First-principles data

* Li2PdTeO6 (space group R3, #146), neutral interstitial Pd (Pd_{i}), supercell size: 40 atoms, reference: pure elements: r2SCAN formation energy 3.4 eV
* IrPd3 (space group I4/mmm, #139), neutral Pd antisite on the Ir site (Pd_{Ir}), in the iridium-rich limit, using a cell of 32 atoms: PET-OMAD-S (machine-learned potential) formation energy -0.8 eV
* CaPdO3 (space group P6322, #182), neutral vacant Pd site (Va_{Pd}), supercell size: 30 atoms, reference: pure elements: MACE-MPA-0 (machine-learned potential) formation energy 3.6 eV
* Sn4S5 (space group I4/m, #87), neutral H at an interstitial site (H_{i}), in the sulfur-rich limit, using a cell of 36 atoms: MACE-MPA-0 (machine-learned potential) formation energy -0.3 eV
* ordered Ga0.25Al0.75P0.75As0.25 (space group Amm2, #38), neutral Ga antisite on the Al site (Ga_{Al}) (next to 1 As and 3 P), supercell size: 32 atoms, reference: pure elements: PET-MAD-S 1.6 (machine-learned potential) formation energy 0.4 eV
* Ga4Al6P5Sb5 (space group P1), neutral P vacancy (site 1 of 5), 40-atom cell, from the pure elements: r²SCAN+D4 (remark: doubtful: it includes the strain energy of another functional's geometry) formation energy 4.1 eV
* Cd5Zn3Se6Te2 (space group R3m), neutral Cd-on-Te antisite (next to 4 Cd), 48-atom cell, from the pure elements: r2SCAN formation energy 2.4 eV
* Co3NiP4 (space group Pm, #6), neutral vacant Ni site (Va_{Ni}), supercell size: 32 atoms, reference: pure elements: PBEsol formation energy 1.2 eV
* ordered In0.625Al0.375P0.375As0.625 (space group Pm, #6), neutral As antisite on the P site (As_{P}) (next to 4 In), supercell size: 32 atoms, reference: pure elements: HSE06 formation energy 0.1 eV
* LaYAl2 (space group Fm-3m), neutral Y-on-La antisite, 32-atom cell, from the pure elements: HSE06 (remark: doubtful: it includes the strain energy of another functional's geometry) formation energy 0.1 eV
* TiCoAl (space group Cmcm), neutral Al vacancy, 36-atom cell, from the pure elements: HSE06 (remark: doubtful: it includes the strain energy of another functional's geometry) formation energy 3.4 eV
* Sr2Cu4GeAs3 (space group P-4m2, #115), neutral vacant Sr site (Va_{Sr}), supercell size: 30 atoms, reference: pure elements: HSE06 (remark: doubtful: it includes the strain energy of another functional's geometry) formation energy 4.0 eV
* SrZn3Sb3 (space group R-3), neutral Zn-on-Sb antisite, 28-atom cell, from the pure elements: r2SCAN (remark: doubtful) formation energy 1.2 eV
* AgInSe2O8 (space group C2/m), neutral Se interstitial, 36-atom cell, from the pure elements: HSE06 formation energy 1.2 eV
* Y5SiSe4 (space group I4/m), neutral Y vacancy (next to 5 Se and 1 Si), 30-atom cell, from the pure elements: r2SCAN formation energy 1.7 eV
* CuAl7 (space group P1, #1), neutral Cu antisite on the Al site (Cu_{Al}) (next to 12 Al), in the aluminum-rich limit, using a cell of 32 atoms: r²SCAN+D4 (remark: doubtful: it includes the strain energy of another functional's geometry) formation energy 0.0 eV